compound  symmetry  theory  computed minimum direct energy gap [eV]  computed Eg^SOC [eV]
Na3GdI3Br3  #146  DFT-HSE06  4.39  3.73